| compound | space group | system | observed | theory | remark | result |
|---|---|---|---|---|---|---|
| CoNi3Si8 | Pmmm | -1% (001) biaxial strain | - | PET-MAD-S 1.6 (machine-learned potential) | - | lowest optical phonon at the zone centre (negative if imaginary) 146.5 cm⁻¹ |
| NbWSe4 | P-6m2 | (0001) biaxial strain, ε_∥ = -3.6%, ε_⊥ = 0 | - | GFN1-xTB (tight binding) | - | lowest optical phonon at the zone centre (negative if imaginary) 27.32 cm⁻¹ |
| Ca2NF (calcium nitride fluoride) | P-3m1 | - | - | PET-MAD-S 1.6+D3(BJ) (machine-learned potential) | - | lowest optical phonon at the zone centre (negative if imaginary) 66.25 cm⁻¹ |
| cubic strontium titanium oxide | Pm-3m | -3% (001) biaxial strain | unstrained SrTiO3 (perovskite, Pm-3m): electronic permittivity 5.2 | DFT-PBE | - | lowest optical phonon at the zone centre (negative if imaginary) -213.4 cm⁻¹; mean electronic relative permittivity 6.247 |
| cubic Laves phase NaPt2 | - | - | - | SevenNet-l3i5 (machine-learned potential) | - | lowest optical phonon at the zone centre (negative if imaginary) 62.15 cm⁻¹ |
| MgHg5S3Se3 | P3m1 | - | - | SevenNet-0 (machine-learned potential) | - | lowest optical phonon at the zone centre (negative if imaginary) 14.47 cm⁻¹ |
| cubic gallium monoarsenide | - | uniaxial ε_[110] = +1.6%, ε_⊥ = 0 | - | PBE+D3(BJ) | - | lowest optical phonon at the zone centre (negative if imaginary) 260.9 cm⁻¹ |
| cubic zirconium oxide | Fm-3m | - | - | DFT-PBEsol | - | lowest optical phonon at the zone centre (negative if imaginary) 247.4 cm⁻¹ |
| SnGeS2 | Pmn2_1 | P = 2 GPa | - | rVV10 | - | lowest optical phonon at the zone centre (negative if imaginary) 45.76 cm⁻¹ |
| InAlTe3 | P6_3/mmc | - | - | SevenNet-0 (machine-learned potential) | - | lowest optical phonon at the zone centre (negative if imaginary) -31.70 cm⁻¹ |
| BiCrO3 (bismuth chromite) | R32 | -2% axial strain in the [0001] direction | - | DFT-PBEsol | - | lowest optical phonon at the zone centre (negative if imaginary) 80.62 cm⁻¹ |
| alpha-scandium | - | - | - | MACE-MPA-0 (machine-learned potential) | - | lowest optical phonon at the zone centre (negative if imaginary) 135.7 cm⁻¹ |
| cubic Ag2O | Pn-3m | - | - | MACE-MPA-0+D3(BJ) (machine-learned potential) | - | lowest optical phonon at the zone centre (negative if imaginary) 27.18 cm⁻¹ |
| alpha-Zr2N2S | - | - | - | DFT-PBEsol | - | lowest optical phonon at the zone centre (negative if imaginary) 161.6 cm⁻¹ |
| MoSi2-type Au2Al | I4/mmm | - | - | DFT-r2SCAN | - | lowest optical phonon at the zone centre (negative if imaginary) 86.72 cm⁻¹ |
| HfVN2 | P-6m2 | - | - | PET-OMat-S (machine-learned potential) | - | lowest optical phonon at the zone centre (negative if imaginary) 164.2 cm⁻¹ |
| Hg4SSe2Te | P3m1 | on the lattice of Cd4SSe2Te | - | DFT-PBEsol | - | lowest optical phonon at the zone centre (negative if imaginary) 13.56 cm⁻¹ |
| 3R-tungsten(IV) sulfide | - | -2% (10-10) biaxial strain | - | GFN1-xTB (tight binding) | - | lowest optical phonon at the zone centre (negative if imaginary) 311.1 cm⁻¹ |
| InSbSeTe2 | - | two-dimensional crystal, cell parameters taken from BiSbSeTe2 | - | DFT-PBEsol | - | lowest optical phonon at the zone centre (negative if imaginary) 18.99 cm⁻¹ |
| LaIn3 | Pm-3m | - | - | DFT-r2SCAN | - | lowest optical phonon at the zone centre (negative if imaginary) 68.06 cm⁻¹ |
| TaSbO5 | Pm | - | - | MACE-MPA-0+D3(BJ) (machine-learned potential) | doubtful | lowest optical phonon at the zone centre (negative if imaginary) 39.18 cm⁻¹ |
| zincblende cadmium(II) sulfide | F-43m | -3% axial strain in the [001] direction | - | DFT-PBEsol | - | lowest optical phonon at the zone centre (negative if imaginary) 230.4 cm⁻¹ |
| SnGeSe4 | I-4 | -0.75% (001) biaxial strain | - | DFT-PBE | - | lowest optical phonon at the zone centre (negative if imaginary) 40.58 cm⁻¹; mean electronic relative permittivity 7.081; long-wavelength refractive index (mean over directions) 2.661 |
| In2GaPAs2 | Immm | - | - | PET-OMat-S (machine-learned potential) | - | lowest optical phonon at the zone centre (negative if imaginary) -125.7 cm⁻¹ |
| RuFe3Si4 | R3 | -0.5% biaxial strain in the (0001) plane | - | PET-OMat-S (machine-learned potential) | - | lowest optical phonon at the zone centre (negative if imaginary) 184.0 cm⁻¹ |
| GaAlSb2 | P-4m2 | - | - | SevenNet-l3i5 (machine-learned potential) | - | lowest optical phonon at the zone centre (negative if imaginary) 62.03 cm⁻¹ |
| RuCo2TiSi4 | R-3m | - | - | SevenNet-0 (machine-learned potential) | - | lowest optical phonon at the zone centre (negative if imaginary) 123.7 cm⁻¹ |
| tetragonal BaTiO3 | P4mm | at 4 GPa | - | PET-OMAD-S (machine-learned potential) | - | lowest optical phonon at the zone centre (negative if imaginary) -92.19 cm⁻¹ |
| KNa2AsO4 | I-42m | - | - | DFT-PBEsol | - | lowest optical phonon at the zone centre (negative if imaginary) 106.9 cm⁻¹; mean electronic relative permittivity 2.618; long-wavelength refractive index (mean over directions) 1.618; birefringence (extraordinary less ordinary index) 0.009 |
| TiW | Cmmm | +1.2% axial strain in the [001] direction | - | PET-MAD-S 1.6 (machine-learned potential) | - | lowest optical phonon at the zone centre (negative if imaginary) 136.2 cm⁻¹ |
| ilmenite-type lithium metatantalate | R-3 | - | - | DFT (LDA) | - | lowest optical phonon at the zone centre (negative if imaginary) 120.8 cm⁻¹ |
| PbZnS2 | P3m1 | cell parameters taken from HgZnS2 | - | DFT-PBE | - | lowest optical phonon at the zone centre (negative if imaginary) -25.86 cm⁻¹ |